Computed values

With HSE06@PBE, we obtain for Cd3Hg3Be5ZnS12 (P31m) (-4.5% biaxial strain in the (0001) plane, other dimensions held) a computed electronic band gap of 1.62 eV.